Simulation summary

triclinic Al₂GaInN₆Sc₂ (#1) by PW91 (remark: doubtful: it includes the strain energy of another functional's geometry) → energy difference ΔE with respect to the C2 arrangement having 71% dissimilar-atom pairs -4.756 meV atom⁻¹